PBEsol+DMFT predicts that a neutral Cr monovacancy (V_Cr) in cubic CrNi3Te4 (P-43m, cubic) (32-atom cell) has a largest lasting moment of a d shell in the paramagnet of 0.742 μB and a largest instantaneous moment of a d shell of 2.301 μB.